Computed values

Task: estimate the r2SCAN+rVV10 shifted to the HSE06 gap result for C₉H₂₀Br₄ClN in I4̄.
Answer: long-wavelength limit of the optical refractive index n_∞ 1.76, high-frequency dielectric constant 3.10, n at 589 nm 1.80, Δn (long-wavelength limit) 0.022, birefringence at 589 nm 0.027 and V_d 24